DFT results

compound & space group & functional & result \\
\hline
Pt2NiGe & #140 & r²SCAN & states at Fermi level with spin-orbit coupling 0.19 per eV per atom \\
RbIn2AcBr6 & R3 & r2SCAN+rVV10 & nearest neighbours (Ac–Br) 3.03 Å; nearest neighbours (In–Br) 3.12 Å; nearest neighbours (Rb–Br) 3.32 Å \\
YbCr2Al20 & #227 & r²SCAN & mean Bader charge (Yb) 1.23 e; mean Bader charge (Cr) -1.61 e; mean Bader charge (Al) 0.10 e \\
Sr3Mg2In4 & #12 & r²SCAN & plasma frequency 3.04 eV; rms Fermi velocity 4.89 ×10⁵ m/s; resistivity times mean free path 27.3 ×10⁻¹⁶ Ω m²; lowest plasma frequency 2.65 eV; highest plasma frequency 3.27 eV; resistivity times mean free path along best axis 23.6 ×10⁻¹⁶ Ω m² \\